Ca2RhPdSn4 (Amm2) was studied in optB86b-vdW, where its density of electronic states g(E) within roughly 0.4 eV on either side of the Fermi level equals 0.381 states/eV per atom.
Within HSE06, AgAl₆Cu (Fm3̄m) (remark: doubtful) is found to have a density of electronic states g(E) within roughly 0.4 eV on either side of the Fermi level of 0.344 states/eV per atom.
An iron atom occupying a cobalt lattice site in CoCuPdPt (P4mm) (1-in-8 replacement) was studied in r²SCAN, where its density of electronic states g(E) within roughly 0.4 eV on either side of the Fermi level equals 0.638 states/eV per atom, its spin polarization around the Fermi energy equals -48.80 %, its total spin moment ms of the cell equals 22.27 Bohr magnetons and its maximum local spin moment equals 3.447 Bohr magnetons.
Within r2SCAN+SOC, a neutral germanium self-interstitial in GeNb₂Sb₂Si (P4̄m2) (24-atom supercell) is found to have a density of electronic states g(E) within roughly 0.4 eV on either side of the Fermi level of 0.377 states/eV per atom.
A silicon atom occupying a gallium lattice site in CuGaNiPd (I4̄m2) (1-in-8 replacement) was studied in HSE06, where its density of electronic states g(E) within roughly 0.4 eV on either side of the Fermi level equals 0.229 states/eV per atom.
Within r2SCAN+rVV10+SOC, Ag₂Si₂Y (I4/mmm) is found to have a density of electronic states g(E) within roughly 0.4 eV on either side of the Fermi level of 0.219 states/eV per atom.
Hf substituting for Sr (12-fold site) in Sr6ZnIn (C2/m) (1 in 24) was studied in BEEF-vdW, where its density of electronic states g(E) within roughly 0.4 eV on either side of the Fermi level equals 1.056 states/eV per atom.
Within r²SCAN, a hafnium atom occupying a scandium lattice site in Ga₈RhSc₂ (Cmmm) (1-in-6 replacement) is found to have a density of electronic states g(E) within roughly 0.4 eV on either side of the Fermi level of 0.301 states/eV per atom.
A titanium atom occupying a tantalum lattice site in AsRu₅Ta₂ (Pbam) (1-in-8 replacement) was studied in r²SCAN, where its density of electronic states g(E) within roughly 0.4 eV on either side of the Fermi level equals 0.450 states/eV per atom.
A neutral Ga-on-As antisite (site 1 of 3) in Ga7AlN5As3 (Cm) (32-atom cell) was studied in HSE06, where its density of electronic states g(E) within roughly 0.4 eV on either side of the Fermi level equals 0.068 states/eV per atom.
RuSi₂₃Ti₁₂ (P2) was studied in WC, where its density of electronic states g(E) within roughly 0.4 eV on either side of the Fermi level equals 0.432 states/eV per atom.
Within LDA, a neutral antimony self-interstitial in Au₂NiSb₆ (P3̄1m) (27-atom supercell) is found to have a density of electronic states g(E) within roughly 0.4 eV on either side of the Fermi level of 0.500 states/eV per atom.
Within mBEEF, a barium atom occupying a niobium lattice site in anti-NiAs-type NNb (1-in-24 replacement) is found to have a density of electronic states g(E) within roughly 0.4 eV on either side of the Fermi level of 0.243 states/eV per atom.
Within HSE06, Ag₃In (Pmmn) is found to have a density of electronic states g(E) within roughly 0.4 eV on either side of the Fermi level of 0.255 states/eV per atom.
Ge₈MoRu₆W (R3) was studied in SCAN, where its density of electronic states g(E) within roughly 0.4 eV on either side of the Fermi level equals 0.562 states/eV per atom.
Within HSE03, a platinum atom occupying a palladium lattice site (10-fold site) in As₄Co₂Pd₂Ti₃ (Pm) (1-in-6 replacement) is found to have a density of electronic states g(E) within roughly 0.4 eV on either side of the Fermi level of 0.385 states/eV per atom.
Within r²SCAN, BaFe2Al9 (P6/mmm) is found to have a density of electronic states g(E) within roughly 0.4 eV on either side of the Fermi level of 0.568 states/eV per atom.
Within PBEsol, a neutral aluminum-on-tungsten antisite in AlFe₄W (F4̄3m) (24-atom supercell) is found to have a density of electronic states g(E) within roughly 0.4 eV on either side of the Fermi level of 0.930 states/eV per atom, a spin polarization around the Fermi energy of -7.10 %, a total spin moment ms of the cell of 24.2 Bohr magnetons and a maximum local spin moment of 1.631 Bohr magnetons.
Within OFR2, Ag substituting for Zn in Ba3Au2Zn2P4 (P-3m1) (1 in 8) is found to have a density of electronic states g(E) within roughly 0.4 eV on either side of the Fermi level of 0.104 states/eV per atom.
An yttrium atom occupying a zirconium lattice site in GaNiZr (P6̄2m) (1-in-9 replacement) was studied in HISS, where its density of electronic states g(E) within roughly 0.4 eV on either side of the Fermi level equals 0.243 states/eV per atom.
Ag₂BaS₄V (I222) was studied in PBEsol, where its density of electronic states g(E) within roughly 0.4 eV on either side of the Fermi level equals 0.330 states/eV per atom, its spin polarization around the Fermi energy equals 87.23 % and its maximum local spin moment equals 0.907 Bohr magnetons.
Within OFR2, a nickel atom occupying a platinum lattice site (next to 6 Ag and 6 Pt) in Ag₂Pt₇ (P3̄1m) (1-in-21 replacement) is found to have a density of electronic states g(E) within roughly 0.4 eV on either side of the Fermi level of 1.141 states/eV per atom, a total spin moment ms of the cell of 0.000 Bohr magnetons and a maximum local spin moment of 0.000 Bohr magnetons.
Within HSEsol, a platinum atom occupying a titanium lattice site in AlCTi₂ MAX phase (6.25% Pt doping) is found to have a density of electronic states g(E) within roughly 0.4 eV on either side of the Fermi level of 0.281 states/eV per atom.
Within PBEsol, a tin atom occupying an aluminum lattice site in AgAl₂Co (P3̄m1) (1-in-18 replacement) is found to have a density of electronic states g(E) within roughly 0.4 eV on either side of the Fermi level of 0.513 states/eV per atom, a spin polarization around the Fermi energy of -16.32 %, a total spin moment ms of the cell of 5.862 Bohr magnetons and a maximum local spin moment of 0.723 Bohr magnetons.